r2SCAN predicts that hafnium diffusion via vacancies in trinickel silicide (space group Pm-3m, no. 221) (from Hf_Ni plus V_Ni, ground-state pair has Hf moved to the Si sublattice, rich-limit chemical potentials from the elements or vanishing vacancy formation energy, competing compounds neglected) (remark: this method missed its lab check; an upper bound; diffusion in real samples may be far faster) has an Ea for diffusion, equilibrium cv, Ni-rich of 2.30 eV and an Ea for diffusion, equilibrium cv, Si-rich of 1.72 eV. rev-vdW-DF2 gives NiCl on Si-terminated NiSi2(111) with 15.6 Ni atoms per nm² preadsorbed (periodic surface cell of 1.15 square nanometres) (remark: this method missed its lab check on clean surfaces) a formation energy with Ni(s), HCl(g) and H2(g) as reference states of -0.91 eV and a change in adsorption energy relative to the clean surface (positive = weaker binding) of 0.44 eV. DD-r2SCAN gives arsenic replacing silicon paired with phosphorus replacing carbon in 4H-silicon carbide (space group P6_3mc, no. 186) (C at the h site, Si at the k site, total moment 0 μB for q = +2 and 1 μB for q = +1, metastable geometry for q = +2) (remark: the same atoms are lower as another defect; one charge is never the lowest (negative U); the pair isn't bound at some charges) a (+/2+) CTL above the VBM of 2.64 eV and a (+/2+) CTL below the CBM of 0.86 eV. r2SCAN gives one impact of a neutral 25 eV Ar atom on initially bare monoclinic HfO2(-111), after adding 10.7 HF per nm² (incident along the normal, on a line that passes 1.26 Å from H 0.3 Å below the top and 1.79 Å from F 0.2 Å below the top, slab at 0 K) (remark: not checked against measurements; a longer run might end differently; one trajectory, not a mean) a net energy change of the relaxed slab plus any departed species at rest, relative to the pristine slab and the free projectile of 3.51 eV. HISS gives extra H atom at an interstitial site near the amorphous Al2O3/amorphous Si3N4 interface (host a-Si3N4, depth from interface 2: 2.4 Å, bonded neighbors: 1 N at q = +1, 1 Si at q = -1, Fermi level: VBM of a-Si3N4, reservoir: H2 molecules) (remark: one site in one model; its depth differs with its charge; not checked against measurements) a formation energy of the +1 charge state of -3.74 eV. r2SCAN predicts that an unsupported (111) film with a thickness of 3.11 nm, made of iridium (space group Fm-3m, no. 225) (14 layers of atoms, upper face decorated with ordered nitrogen adatoms at an areal density of 7.8 nm⁻²) (remark: the adsorbed layer is unstable against desorbing as molecules) has a separation of atomic planes 1 and 2 from the top after relaxation of 2.291 Å, a separation of atomic planes 2 and 3 from the top after relaxation of 2.201 Å and a separation of atomic planes 3 and 4 from the top after relaxation of 2.233 Å. HISS predicts that a near-interfacial O_i defect in the SiO2-on-4H-SiC(11-20) structure (z = 0.8 Å into a-SiO2 (z = 0 at interface 1), nearest bonded atoms 2 Si at q = +1 and 2 Si at q = -2) (remark: one site in one model; its rebonding leaves an atom further out short of a bond; the defect moves or rebonds away from this site; a charge may be bound only by the small cell; its depth differs with its charge; the same calculation in HSE06 missed its lab check) has a U_eff = E(q+1) + E(q−1) − 2E(q) at q = 0 of 0.34 eV. r2SCAN gives ZrO2 in the tetragonal P42/nmc structure with Na replacing 6.25% of the cations, charge-balanced by vacancies on 4.69% of the O sites (unstressed, disorder represented by a single Zr30Na2O61 quasirandom cell) (remark: the same calculation in r2SCAN+rVV10 missed its lab check; the tetragonal cell has distorted in this method) an energy relative to the polar orthorhombic Pca2_1 phase of -47.7 meV per formula unit. HSE06 on r2SCAN geometries gives an O atom (bonded to 4 In; 3.53 Å from the defect) at interstitial H (charge -1; as a hydroxyl; nearest metals In at 2.6 Å, In at 2.6 Å, In at 3.0 Å, In at 3.0 Å and Ga at 3.2 Å) in a-In-Ga-O (cation ratio In:Ga = 3:1) (remark: such values missed their lab check; a learned potential made the glass; it may ionize in a larger cell; metals trap two of the electrons, and in HSE06 such forms are almost never as stable as charge +1; includes a lasting rearrangement of the glass) a ¹⁷O quadrupole coupling C_Q (eQV_zz/h) of 3.70 MHz. HSE06 on r2SCAN geometries gives an O atom (bonded to 2 In, 1 Ga and 1 Zn; 2.87 Å from the defect) at an O vacancy (charge +2; the missing O was bonded to 2 In, 1 Ga and 1 Zn; nearest metals In at 2.3 Å, Zn at 2.3 Å, In at 2.9 Å, Ga at 2.9 Å and Ga at 3.4 Å) in amorphous indium gallium zinc oxide with an atomic ratio of In:Ga:Zn = 2:3:1 (remark: such values missed their lab check; a learned potential made the glass) a ¹⁷O quadrupole coupling C_Q (eQV_zz/h) of 3.39 MHz. harmonic transition-state theory on rev-vdW-DF2 predicts that the reaction RuO3* → RuO2* + O* on Ru(0001) precovered with 15.7 Si per nm² (1.02 nm² cell) (remark: this method missed its lab check on clean surfaces' barriers; the surface itself rearranges; an adsorbed state may be short-lived; the barrier may be far too high, as the path may not begin at the reactant's lowest pose; the layer is metastable; only an estimate, as no saddle converged) has a log10 of the forward rate constant in s⁻¹ at 200 °C of 9.5, a log10 of the forward rate constant in s⁻¹ at 300 °C of 10.2 and a log10 of the forward rate constant in s⁻¹ at 400 °C of 10.7. harmonic transition-state theory on rev-vdW-DF2 predicts that the reaction Al(CH3)2Cl2* + TiCl3* → Ti(CH3)Cl3* + Al(CH3)Cl2* on Al-terminated Al3Ti(110) (remark: this method missed its lab check on barriers; the barrier may be too low, as DFT didn't follow the whole path; only an estimate, as no saddle converged) has a log10 of the forward rate constant in site⁻¹ s⁻¹ at 200 °C and unit coverages of 4.3, a log10 of the forward rate constant in site⁻¹ s⁻¹ at 300 °C and unit coverages of 5.5, a log10 of the forward rate constant in site⁻¹ s⁻¹ at 400 °C and unit coverages of 6.4 and a log10 of the site-normalized backward rate constant in s⁻¹ at unit coverages, 300 °C of 0.9.